Calculated properties

| formula | symmetry | system | theory | remark | result |
|---|---|---|---|---|---|
| diamond cubic silicon | No. 227 | substitutional In atom, using elemental reference phases for the atomic chemical potentials | r2SCAN with HSE06 band edges | not checked against measurements | defect formation energy at mid-gap 1.44 eV; defect charge state q (E_F at midgap) -1 e |
| amorphous SiO2 slab bearing 4.1 OH per square nanometer of surface | - | band of the antisymmetric deformation of CH3 bonded to C (2 modes per cell) at the reacting site after the step O-H* + Si(nPr)(OMe)3 → O-Si(nPr)(OMe)2* + MeOH, supercell cross-section 1.5 nm² | r2SCAN+rVV10 | such values missed their lab check in r2SCAN+rVV10; one small patch, and a learned potential made the glass; the product may have lower forms | lowest harmonic frequency in the band 1489 cm⁻¹; ν̃_harm of the band's highest-wavenumber component 1493 cm⁻¹ |
| clean m-HfO2(001) | - | surface Hf atom (bonded to 4 O, and to Cl of the adsorbate; 0.5 Å below the adsorbate-free surface's top heavy atom) beside reacted MoO2Cl2 (split into ClMoO2 (on Hf and O) and Cl (on Hf)), coverage = 0.95/nm2 | PBEsol ΔSCF on r2SCAN+rVV10 geometries | its lab check passed, but had no case like this; the surface is metastable, as it has a lower form; its calibration, in a metal, may not carry over; other products may be lower; less sure for a transition metal in a compound | Hf 4f7/2 binding energy (referenced to the vacuum level of the adsorbate-free surface, calibrated to one measured line) 21.94 eV |
| amorphous oxide with a metal composition of In:Ga:Zn = 2:1:2 | - | O atom (bonded to 1 In, 1 Ga and 1 Zn; 3.58 Å from the defect) at interstitial H (charge -1; as H on metal; nearest metals Ga at 1.6 Å, Ga at 2.1 Å, Zn at 2.9 Å, Ga at 3.2 Å and Ga at 3.2 Å) | HSE06 on r2SCAN geometries | such values missed their lab check; a learned potential made the glass; usually not the lowest form at this charge | ¹⁷O NMR quadrupolar coupling parameter C_Q 4.83 MHz |
| pentatitanium trisilicide | No. 193 | native Si interstitial | DFT (PBEsol) | not checked against measurements | effective E_f of the defect in stoichiometric material at 300 °C 1.45 eV |
| one Hf atom on free-standing pristine monolayer 1H-WS2 | - | where it lands, in a periodic sheet of 81 atoms | HSE06+rVV10 on r2SCAN+rVV10 geometries | - | highest occupied level relative to vacuum on the atom side -4.22 eV; lowest unoccupied molecular orbital (LUMO) energy with respect to the vacuum on the atom's side of the sheet -3.63 eV |
| the reaction CH2C* → CH2* + C* on Mo(110) | - | - | harmonic transition-state theory on optB88-vdW//rev-vdW-DF2 | the same calculation in rev-vdW-DF2 missed its lab check on barriers | log10 of the rate constant of the forward reaction in s⁻¹ at 200 °C 0.8; log10 of the rate constant of the forward reaction in s⁻¹ at 300 °C 2.9; log10 of the rate constant of the forward reaction in s⁻¹ at 400 °C 4.5; log10 of the reverse rate constant in s⁻¹ at 300 °C, per site at unit coverages 0.6 |
| bare W(110) | - | tetrakis(dimethylamido)molybdenum adsorbed on a full inhibitor layer of aniline (bound by aniline → C6H6N* + ½ H2; 2.0 per nm²), less one molecule per cell,, 1.48 nm² cell | transition-state theory on optB88-vdW//r2SCAN+rVV10 | not checked against measurements; with estimated vibrations | E_a(molecular desorption, 250 °C) in the Arrhenius rate law 2.41 eV; common logarithm of k_des in s⁻¹ for the molecularly adsorbed species leaving intact at 150 °C -5.6; common logarithm of k_des in s⁻¹ for the molecularly adsorbed species leaving intact at 250 °C -0.1; common logarithm of k_des in s⁻¹ for the molecularly adsorbed species leaving intact at 350 °C 3.6 |
| gas-phase reaction Al(CH3CH(CH3)O)(CH3)2 + Si(O)(OSiH3)2 → Al(OSi(CH3)(OSiH3)2)(CH3CH(CH3)O)(CH3) | - | second reactant: a molecular model of a silanone, which is an Si=O; surface modeled: silica | ωB97M-V//ωB97X-D3(BJ) | not checked against measurements; the new group bends back onto the metal, which a surface may not allow | Δ_rH(298 K) -371.9 kJ/mol; ΔG of reaction at 100 °C and 1 bar -282.2 kJ/mol; ΔG of reaction at 200 °C and 1 bar -259.2 kJ/mol; ΔG of reaction at 300 °C and 1 bar -236.5 kJ/mol; ΔG of reaction at 400 °C and 1 bar -214.1 kJ/mol |
| vacancy-compensated Ca-doped Pca2₁ ZrO2, Ca on 3.12% of cation sites and vacancies on 1.56% of O sites | - | (001) layer strained biaxially by 0%, random alloy modelled by a single Zr31CaO63 SQS, no domain walls, long axis as 1 and polarization direction as 3, fluorite taken as the nonpolar reference | DFT-LDA | not checked against measurements | effective d33 of a film clamped by its substrate, along the film normal -4.36 pm/V |
| 4H-silicon carbide | - | Li replacing C, 4H polytype, Li displaced from the quasi-cubic C site into a vacancy-interstitial-like configuration, q = +3, defect density 1e20 cm^-3, without phonon-carrier scattering | HSE06 (partly with r2SCAN force constants) + T-matrix and Boltzmann transport | the same calculation in r2SCAN missed its lab check on dopants that give free carriers; the defect's scattering is probably a little low; from a small supercell, whose images affect the defect strongly | average phonon-defect scattering rate at 2 THz 0.62 ns⁻¹; average phonon-defect scattering rate at 3 THz 64 ns⁻¹; average phonon-defect scattering rate at 4 THz 29 ns⁻¹; average phonon-defect scattering rate at 6 THz 200 ns⁻¹; average phonon-defect scattering rate at 8 THz 120 ns⁻¹; average phonon-defect scattering rate at 12 THz 140 ns⁻¹ |
| freestanding (001)-oriented Hf0.5Zr0.5O2 thin film 8 cation layers thick, cut from the ferroelectric orthorhombic Pca2_1 phase | - | adsorbate-free, polar axis c, Hf and Zr ordered in alternate layers, +/− faces defined by the as-cleaved polarization | r2SCAN+rVV10 | not checked against measurements; the film left that phase as it relaxed, and what it became depends on the search | mean d(M–O_2c) at the P⁻ surface 2.02 Å; average net Bader charge of O with 2 cation neighbors at the P− surface -1.27 e; mean d(M–O_3c) at the P⁻ surface 2.09 Å; average net Bader charge of O with 3 cation neighbors at the P− surface -1.32 e |
| a-InGaZnO4 (low density, 5.53 g/cc) | - | In atom (bonded to 5 O; 3.85 Å from the defect) at an O vacancy holding one H (charge +1; as H on metal; the missing O was bonded to 1 In and 2 Zn; nearest metals Zn at 1.5 Å, Zn at 1.6 Å, In at 2.5 Å, Ga at 2.9 Å and Zn at 3.4 Å) | HSE06 on r2SCAN geometries | such values missed their lab check, which had only other elements; a learned potential made the glass | ¹¹⁵In nuclear quadrupole coupling constant (C_Q) -210 MHz |
| reaction Ru(chd)* + O* → Ru(cyclo[CH2CHCHCHCHCH])* + OH* on Ru(10-15) | - | chd: 1,3-cyclohexadiene | harmonic transition-state theory on r2SCAN+rVV10//rev-vdW-DF2 | the same calculation in rev-vdW-DF2 missed its lab check on barriers; the barrier may be far too high, as the path may not begin at the reactant's lowest pose | log10(k_f/s⁻¹) at 200 °C, per site at unit coverages -1.2; log10(k_f/s⁻¹) at 300 °C, per site at unit coverages 1.3; log10(k_f/s⁻¹) at 400 °C, per site at unit coverages 3.0; log10 of the reverse rate constant in s⁻¹ at 300 °C, per site at unit coverages 0.8 |
| clean (0001) surface of cobalt | - | surface Co atom (bonded to 9 Co, and to C of the adsorbate; 0.1 Å above the adsorbate-free surface's top heavy atom; one of 2 alike) beside reacted CoCp2 (split into C10H8Co (on Co) and 2 × H (on Co)), coverage = 1.19/nm2 | r2SCAN ΔSCF on r2SCAN+rVV10 geometries | its lab check passed, but had no case like this; its calibration, in a metal, may not carry over; other products may be lower; about the mean of a spin-split line | BE(Co 2p3/2) relative to the Fermi edge with single-line experimental calibration 778.47 eV |
| RhCl2 adsorbed on Rh(211) precovered with 3.7 Cl per nm² | - | 1.07 nm² cell | RPBE//rev-vdW-DF2 | the same calculation in rev-vdW-DF2 missed its lab check on clean surfaces | E_form (ref. Rh(s), HCl(g), H2(g)) -0.74 eV; adsorption energy relative to that on the clean surface (positive = destabilized) 0.72 eV |
| bare TiN(100) surface | - | reaction C4H9S* + H2 → BuSH + H* at a full inhibitor layer of butanethiol (bound by BuSH → C4H9S* + ½ H2; 5.6 per nm²), 10 Pa gas pressure, 1.78 nm² cell | transition-state theory on r2SCAN+rVV10 | this method missed its lab check on layers' densities and losses; a higher saddle may lie on the way; an unconfirmed saddle; the loss may only thin the layer; with estimated vibrations | log10 of the site-normalised net rate (s⁻¹) at 150 °C, parallel reactions not considered -7.6; log10 of the site-normalised net rate (s⁻¹) at 250 °C, parallel reactions not considered -4.4; log10 of the site-normalised net rate (s⁻¹) at 350 °C, parallel reactions not considered -2.3; log10 of the site-normalised net rate (s⁻¹) at 450 °C, parallel reactions not considered -1.1 |
| amorphous Si3N4 with surface densities of 4.3 NH2 and 4.3 NH per nm² | - | reaction N-H* + Hf(NMe2)4 → N-Hf(NMe2)3* + HNMe2 (Hf(NMe2)4 = tetrakis(dimethylamido)hafnium) at a full inhibitor layer of 2,2,6,6-tetramethyl-3,5-heptanedione (enol) (bound by Hthd + NH2* → C11H19O2* + NH3; 1.7 per nm²), less one molecule per cell,, 10 Pa gas pressure, 1.16 nm² cell | transition-state theory on optB88-vdW//r2SCAN+rVV10 | not checked against measurements; its edge-sharing tetrahedra may be unusually reactive; one patch of a glass that a learned potential made; the reference layer relaxed to a lower form; the slab has a lower form; with estimated vibrations | activation energy for reaction out of the adsorbed state from the Arrhenius equation at 250 °C 1.14 eV; log10 of the rate constant from the adsorbed state in s⁻¹ at 250 °C -3.6; lg(k_rev/s⁻¹), T = 250 °C 3.8; log10 of the reactive sticking coefficient at 250 °C -10.6 |
| dissociation of SiI3N(C(CH3)(NCH3))(CH3)* into SiI2N(C(CH3)(NCH3))(CH3)* and I* on Si-terminated IrSi(011) (b < a < c setting) | - | - | harmonic transition-state theory on optB88-vdW//rev-vdW-DF2 | the same calculation in rev-vdW-DF2 missed its lab check on barriers; a lower, chelated state may have been missed | log10 of the rate constant of the forward reaction in s⁻¹ at 200 °C 11.8; log10 of the rate constant of the forward reaction in s⁻¹ at 300 °C 11.9; log10 of the rate constant of the forward reaction in s⁻¹ at 400 °C 12.0 |
| gas-phase reaction P(OH)3 → P(OH)2 + OH | - | - | a collision-limit estimate on ωB97M-V//PBE0-D3(BJ) | not checked against measurements | upper bound on log10(k∞/s⁻¹) at 200 °C -30.3; upper bound on log10(k∞/s⁻¹) at 300 °C -21.8; upper bound on log10(k∞/s⁻¹) at 400 °C -15.8 |
| N occupying the oxygen site in amorphous 2:3:1 In-Ga-Zn oxide | - | on a fourfold-coordinated O site with Ga (1.95, 2.12 Å) and In (2.13, 2.30 Å) neighbors in the defect-free host | DD-PBE0 | a learned potential made the glass; not checked against measurements, and a related check on crystals missed; a single hole may be bound too weakly; one site in one model | U_eff -0.38 eV |
| gas-phase dissociative electron attachment e⁻ + InMe2(OH2) → InMe(OH2)⁻ (as loosely held pieces) + CH3 | - | - | CCSD(T)//ωB97X-D3(BJ) | not checked against measurements | 0 K thermochemical limit for the reaction 0.87 eV |
| second transition state of the Si-N bond-breaking wet-etch reaction between aqueous H2SO4 and Si(NHSiH3)3-NH2 (SiN_x cluster model) | - | 3 further explicit waters, etchant at 1 mol/L, its parts already together, associative path; at this point: 2 H transfers | ωB97M-V/SMD//B3LYP-D4 | - | Wiberg bond order between the central Si and the leaving N 0.42; IAO-derived charge of the silicon center 1.70 e; IAO atomic charge on the departing N atom -0.76 e |
| Er-doped tetragonal (P42/nmc) Hf0.5Zr0.5O2 with Er on 12.5% of cation sites and compensating vacancies on 3.12% of O sites | - | zero external stress, random alloy modelled by one Hf14Zr14Er4O62 SQS | DFT (r2SCAN) | not checked against measurements | ⟨ε_∞⟩ 4.78 |